{"formula": "mono-Cl-terminated Si(111), one Cl per top-layer Si", "case": "etch step (*Si)2SiCl2 + Cl2(g) → (*Si)SiCl3 + *SiCl (Cl2 breaking the Si-Si back bond; once the site has reacted with 1 Cl2), 1.15 nm² cell", "xc": "r²SCAN+rVV10", "remark": "not checked against measurements; a ligand bridges two atoms, which the equation doesn't show; an adsorbed atom starts beneath the surface; includes the strain of a crowded layer; other bonds change too", "reaction energy (from the separated reactants to the product) [eV]": -0.78}
{"formula": "iridium", "sg": "Fm-3m", "case": "in compression along [110], other stresses relaxed", "xc": "DFT (r2SCAN)", "strain energy (at 0.8% compressive strain) [meV/atom]": 1.8, "strain energy (at 2% compressive strain) [meV/atom]": 11.7, "strain energy (at 4% compressive strain) [meV/atom]": 50.8, "strain energy (at 6% compressive strain) [meV/atom]": 123.3, "strain energy (at 8% compressive strain) [meV/atom]": 235.3, "strain energy (at 10% compressive strain) [meV/atom]": 394.0}